DFT results

Ru on Hf's site in monoclinic HfO2 [P21/c] (charge +1, spin 3/2, about C1 symmetry) was studied in DD-PBE0 on HSE06 geometries, where its total net spin on hafnium atoms equals 0.03 electrons, its total net spin on oxygen atoms equals 0.83 electrons and its total net spin on ruthenium atoms equals 2.14 electrons.
Sb on Hf's site in HfZrO4 [Pc] (polar orthorhombic phase, Hf and Zr in alternate (001) planes, charge -2, spin 1/2, about C1 symmetry) was studied in r2SCAN on HSE06 geometries (remark: this charge is never the stable one; a lower, rearranged state exists), where its total net spin on hafnium atoms equals 0.05 electrons, its total net spin on oxygen atoms equals 0.31 electrons, its total net spin on antimony atoms equals 0.06 electrons and its total net spin on zirconium atoms equals 0.58 electrons.